Simulation summary

| Formula | Space group | System | Functional | Result | experiment |
|---|---|---|---|---|---|
| Li2VSiO5 | C2/m | - | r²SCAN+U | formation energy -2.7 eV/atom | - |
| LiAgF4 | C2/m, no. 12 | ISPIN = 1 | r2SCAN | volume 12 Å³/atom | - |
| CsInSe2 | I4/mcm, no. 140 | - | HSE06 | calculated least direct gap 2.70 eV | - |
| LiMnAlF6 | P312, no. 149 | - | r²SCAN+U | density 3.53 g/cm³; energy above competing phases -17 meV/atom | LiMnAlF6 (trigonal): density = 3.45 g/cm³ (X-ray density) |